When LuMoO4 (C2/c) (temperature: 300) is calculated with Boltzmann equation in the hybrid HSE06, the average phonon broadening relative to mode frequency at 300 K from the BTE with the HSE06 hybrid functional is 2.13 % and the relative coherence contribution to the lattice thermal conductivity at 300 K (BTE, HSE06) is 6.19 %.
We ran Boltzmann equation in the hybrid HSE06 on F6NiPt (R-3) (temperature: 300) and found that its average phonon broadening relative to mode frequency at 300 K from the BTE with the HSE06 hybrid functional is 2.30 % and its relative coherence contribution to the lattice thermal conductivity at 300 K (BTE, HSE06) is 3.00 %.
We ran Boltzmann equation in the hybrid HSE06 on CuF2Li (R-3m) (temperature: 300) and found that its average phonon broadening relative to mode frequency at 300 K from the BTE with the HSE06 hybrid functional is 9.77 %.
We ran Boltzmann equation in the hybrid HSE06 on O4PtV (Cmmm) (temperature: 300) and found that its average phonon broadening relative to mode frequency at 300 K from the BTE with the HSE06 hybrid functional is 1.04 % and its relative coherence contribution to the lattice thermal conductivity at 300 K (BTE, HSE06) is 0.62 %.
When AlV2O6 (P21) (temperature: 300) is calculated with Boltzmann equation in the hybrid HSE06, the average phonon broadening relative to mode frequency at 300 K from the BTE with the HSE06 hybrid functional is 2.05 % and the relative coherence contribution to the lattice thermal conductivity at 300 K (BTE, HSE06) is 9.89 %.
When LiMgAsO4 (Pnma) (temperature: 300) is calculated with Boltzmann equation in the hybrid HSE06, the average phonon broadening relative to mode frequency at 300 K from the BTE with the HSE06 hybrid functional is 9.05 %.
We ran Boltzmann equation in the hybrid HSE06 on BiO3Zn (R3) (temperature: 300) and found that its average phonon broadening relative to mode frequency at 300 K from the BTE with the HSE06 hybrid functional is 8.20 %.
When LaMoO3 (Pnma) (temperature: 300) is calculated with Boltzmann equation in the hybrid HSE06, the average phonon broadening relative to mode frequency at 300 K from the BTE with the HSE06 hybrid functional is 2.34 % and the relative coherence contribution to the lattice thermal conductivity at 300 K (BTE, HSE06) is 7.25 %.
When LiBe4P3 (R-3m) (temperature: 300) is calculated with Boltzmann equation in the hybrid HSE06, the average phonon broadening relative to mode frequency at 300 K from the BTE with the HSE06 hybrid functional is 15.87 %.
We ran Boltzmann equation in the hybrid HSE06 on Ag2HgGeTe4 (I-42m) (temperature: 300) and found that its average phonon broadening relative to mode frequency at 300 K from the BTE with the HSE06 hybrid functional is 5.29 % and its relative coherence contribution to the lattice thermal conductivity at 300 K (BTE, HSE06) is 10.24 %.
We ran Boltzmann equation in the hybrid HSE06 on SbSr (P-62m) (temperature: 300) and found that its average phonon broadening relative to mode frequency at 300 K from the BTE with the HSE06 hybrid functional is 1.54 % and its relative coherence contribution to the lattice thermal conductivity at 300 K (BTE, HSE06) is 6.54 %.
When GdKS2 (R-3m) (temperature: 300) is calculated with Boltzmann equation in the hybrid HSE06, the average phonon broadening relative to mode frequency at 300 K from the BTE with the HSE06 hybrid functional is 1.92 %.
We ran Boltzmann equation in the hybrid HSE06 on BC4CuN4 (P-43m) (temperature: 300) and found that its average phonon broadening relative to mode frequency at 300 K from the BTE with the HSE06 hybrid functional is 9.50 %.
When Li3O6SbZn2 (C2/m) (temperature: 300) is calculated with Boltzmann equation in the hybrid HSE06, the average phonon broadening relative to mode frequency at 300 K from the BTE with the HSE06 hybrid functional is 16.24 %.
We ran Boltzmann equation in the hybrid HSE06 on Gd2O5Si (C2/c) (temperature: 300) and found that its average phonon broadening relative to mode frequency at 300 K from the BTE with the HSE06 hybrid functional is 2.03 % and its relative coherence contribution to the lattice thermal conductivity at 300 K (BTE, HSE06) is 12.54 %.
We ran Boltzmann equation in the hybrid HSE06 on CoGa2S4 (I-4) (temperature: 300) and found that its average phonon broadening relative to mode frequency at 300 K from the BTE with the HSE06 hybrid functional is 0.65 % and its relative coherence contribution to the lattice thermal conductivity at 300 K (BTE, HSE06) is 0.34 %.
When Ag2S4SnSr (I222) is calculated with Boltzmann equation in the hybrid HSE06, the average phonon broadening relative to mode frequency at 300 K from the BTE with the HSE06 hybrid functional is 13.42 %.
We ran Boltzmann equation in the hybrid HSE06 on Cu2MoO5 (C2/m) (temperature: 300) and found that its average phonon broadening relative to mode frequency at 300 K from the BTE with the HSE06 hybrid functional is 6.30 %.
When Li4Sn3O8 (R-3m) is calculated with Boltzmann equation in the hybrid HSE06, the average phonon broadening relative to mode frequency at 300 K from the BTE with the HSE06 hybrid functional is 27.41 %.
When Ca2MnO6Ti (P21/c) (temperature: 300) is calculated with Boltzmann equation in the hybrid HSE06, the average phonon broadening relative to mode frequency at 300 K from the BTE with the HSE06 hybrid functional is 2.62 % and the relative coherence contribution to the lattice thermal conductivity at 300 K (BTE, HSE06) is 18.73 %.
We ran Boltzmann equation in the hybrid HSE06 on Mn3Ni2O8 (R-3m) (temperature: 300) and found that its average phonon broadening relative to mode frequency at 300 K from the BTE with the HSE06 hybrid functional is 1.09 % and its relative coherence contribution to the lattice thermal conductivity at 300 K (BTE, HSE06) is 2.45 %.
We ran Boltzmann equation in the hybrid HSE06 on PbPo (Fm-3m) and found that its average phonon broadening relative to mode frequency at 300 K from the BTE with the HSE06 hybrid functional is 11.50 %.
We ran Boltzmann equation in the hybrid HSE06 on PtSbSi (Pbca) (temperature: 300) and found that its average phonon broadening relative to mode frequency at 300 K from the BTE with the HSE06 hybrid functional is 0.45 % and its relative coherence contribution to the lattice thermal conductivity at 300 K (BTE, HSE06) is 0.55 %.
When PbBrF (P4/nmm) is calculated with Boltzmann equation in the hybrid HSE06, the average phonon broadening relative to mode frequency at 300 K from the BTE with the HSE06 hybrid functional is 25.63 %.